Simulation summary

According to r²SCAN+rVV10, the etch step (*O)SiCl3 + HCl(g) + H2O(g) → *OH + H2O(g) + SiCl4(g) (HCl breaking the last Si-O back bond, with H2O as the proton's relay; once the site has reacted with 2 HCl) on α-cristobalite SiO2(101) with 4.9 single silanols per nm² (1.63 nm² cell) (remark: not checked against measurements; a proton is already shared or passed in the adsorbed state; other bonds change too) has an E(slab with both reactants co-adsorbed) − E(slab) − ΣE(isolated molecules) of -1.42 eV.